First-principles data

compound; symmetry; case; functional; remark; result
LiCuSb2S4; Pm; (010) surface; DFT (r2SCAN); -; γ_surf 0.2 J m-2
CaGaF5; C2/c; -; r2SCAN+rVV10; -; formation energy per atom -3.5 eV atom⁻¹
LiSr3AlSb2Se2(012) surface; P21/c; -; r2SCAN+rVV10; -; γ_surf 0.7 J m-2
Pd6Ge2Te; P-62c; -; r2SCAN+rVV10; -; volume per atom 16 Å3/atom
CaGa2O4; P21/c; -; DFT (r2SCAN); -; formation energy per atom -2.5 eV atom⁻¹
Ti7TaAu8; P4mm; -; DFT (r2SCAN); -; "G 71 GPa; Young's modulus 186 GPa"
Cs2NaCaH5; I4mm; -; r2SCAN+rVV10; -; formation energy per atom -0.4 eV atom⁻¹
PaCu2Si2; I4/mmm; -; DFT (r2SCAN); -; formation energy per atom -0.5 eV atom⁻¹
Cu6Cd6Al5GeS18; P1; -; r2SCANh; -; "computed band gap in the presence of spin-orbit coupling 1.52 eV; energy above the convex hull of competing phases 49 meV/atom"
CdGe(SO4)2; C2/m; -; DFT (r2SCAN); -; "density ρ 3.90 g/cc; energy above the convex hull of competing phases 116 meV/atom; cohesive energy per atom 4.18 eV atom⁻¹"
Ba2MoO5; Pnma; -; r2SCAN+U; -; "density ρ 6.12 g/cc; energy above the convex hull of competing phases -30 meV/atom"
ordered Sn0.1Si0.9(001) surface; Imm2; -; DFT (r2SCAN); may be polar; γ_surf 1.4 J m-2